Simulation summary

We ran DFT-HSE06 on a neutral Sb-on-P antisite in Sc6AsP2Sb3 (C2/m) (36-atom cell) and found that its electronic DOS in a window of about ±0.4 eV centered on the Fermi energy is 0.139 states/eV per atom.
We ran DFT-PBEsol on CuAg6Pd5Sn4 (Fmm2) and found that its enthalpy of formation is -0.24 eV atom⁻¹.